At the HSE level, Nb₄Ru₅Ir in #2 shows a D(E) averaged from about 0.2 eV below to about 0.2 eV above E_F of 0.454 states/eV per atom.

At the r²SCAN level, the (110) Heusler ZrNi₂Ga surface (film thickness 10.7 Å) shows a D(E) averaged from about 0.2 eV below to about 0.2 eV above E_F of 0.617 states/eV per atom.

According to MGGAC, platinum monoboride (PtB) in #164 has a D(E) averaged from about 0.2 eV below to about 0.2 eV above E_F of 0.084 states/eV per atom.

According to HISS, a (110)-cut slab of Fr₃Bi (~10 Å thick, outermost Fr replaced by Li) (remark: doubtful) has a D(E) averaged from about 0.2 eV below to about 0.2 eV above E_F of 0.484 states/eV per atom.

At the HSE06+D3(BJ) level, a sheet of HfSnS2Te2 in P2/m (1 layer) shows a D(E) averaged from about 0.2 eV below to about 0.2 eV above E_F of 0.099 states/eV per atom.

According to r²SCAN, the (010) Pd₂Se₃ surface in #60 (film thickness 9.8 Å) has a D(E) averaged from about 0.2 eV below to about 0.2 eV above E_F of 0.584 states/eV per atom.

At the HSE level, a (001)-cut slab of Ti₃In (t_film ≈ 10 Å, surface ∥ parent {10-10}_hex) shows a D(E) averaged from about 0.2 eV below to about 0.2 eV above E_F of 0.624 states/eV per atom.

According to HSE, the (101) Fe₄CoSi surface in #123 (film thickness 10.6 Å) has a D(E) averaged from about 0.2 eV below to about 0.2 eV above E_F of 0.261 states/eV per atom, a spin polarisation in the vicinity of the Fermi level of -16.24 % and a highest spin magnetic moment among all atomic sites of 3.256 μ_B.

At the HSE level, the (110) Sc₅Ru₄Au surface in #123 (film thickness 6.8 Å) shows a D(E) averaged from about 0.2 eV below to about 0.2 eV above E_F of 0.717 states/eV per atom.

According to GGA-PBEsol, the (010) surface of BaAgF6 in C2/m (11.5 Å film) has a D(E) averaged from about 0.2 eV below to about 0.2 eV above E_F of 0.417 states/eV per atom.

At the r²SCAN level, the (110) MnCo₄ surface in #87 (film thickness 11.6 Å) shows a D(E) averaged from about 0.2 eV below to about 0.2 eV above E_F of 0.728 states/eV per atom, a spin polarisation in the vicinity of the Fermi level of -58.99 % and a highest spin magnetic moment among all atomic sites of 3.566 μ_B.

At the r²SCAN level, the (10-10) surface of MgAu2Ga in P63/mmc (11.4 Å film) shows a D(E) averaged from about 0.2 eV below to about 0.2 eV above E_F of 0.335 states/eV per atom.

At the HSE level, the (100) surface of Ti2TaW2Mo4 in C2/m (19.1 Å film) shows a D(E) averaged from about 0.2 eV below to about 0.2 eV above E_F of 0.632 states/eV per atom.

According to r²SCAN, TiPSe in Immm has a D(E) averaged from about 0.2 eV below to about 0.2 eV above E_F of 0.172 states/eV per atom.

At the GGA-PBEsol level, the (10-10) TaW₆ surface in #148 (film thickness 10.3 Å) shows a D(E) averaged from about 0.2 eV below to about 0.2 eV above E_F of 0.703 states/eV per atom.

At the HSE level, the (100) URh₂Ge₂ surface in #129 (film thickness 6.2 Å) (remark: not the ground state) shows a D(E) averaged from about 0.2 eV below to about 0.2 eV above E_F of 0.345 states/eV per atom, a spin polarisation in the vicinity of the Fermi level of 5.33 % and a highest spin magnetic moment among all atomic sites of 2.614 μ_B.

According to HSEsol, the (100) surface of Ti2TaNbN4 in I4/mmm (10.8 Å film) has a D(E) averaged from about 0.2 eV below to about 0.2 eV above E_F of 0.327 states/eV per atom.

According to DFT-LDA, the (10-10) Ti₃Co₂Ga₃ surface in #189 (film thickness 11.4 Å) has a D(E) averaged from about 0.2 eV below to about 0.2 eV above E_F of 0.745 states/eV per atom.

According to GGA-PBEsol, the (11-20) YScSe₂ surface in #160 (film thickness 7.6 Å) has a D(E) averaged from about 0.2 eV below to about 0.2 eV above E_F of 0.627 states/eV per atom.

According to r²SCAN+SOC, LaRu₂SiAs in #107 has a D(E) averaged from about 0.2 eV below to about 0.2 eV above E_F of 0.423 states/eV per atom.

According to HSE, a (110)-cut slab of ordered Mg₀.₈Zn₀.₂Ag (~9 Å thick, outermost Mg replaced by Al) has a D(E) averaged from about 0.2 eV below to about 0.2 eV above E_F of 0.288 states/eV per atom.

According to HISS+SOC, BaIrGe in P4/nmm has a D(E) averaged from about 0.2 eV below to about 0.2 eV above E_F of 0.538 states/eV per atom.

At the DFT-LDA level, the (10-10) surface of Sc3AgAl3Ge2 in P-62m (5.8 Å film) shows a D(E) averaged from about 0.2 eV below to about 0.2 eV above E_F of 0.330 states/eV per atom.

According to GGA-PBEsol, the (110) HfPtCuIn surface in #216 (film thickness 6.8 Å) (remark: doubtful) has a D(E) averaged from about 0.2 eV below to about 0.2 eV above E_F of 0.673 states/eV per atom.